First-principles data

According to LDA (VWN), CrVB4 in Pmmm has a net magnetic moment of 0.12 μB per atom.
According to PBEsol+SOC, V2AgPd5 in I4/mmm (remark: not the ground state) has a net magnetic moment of 0.43 μB per atom.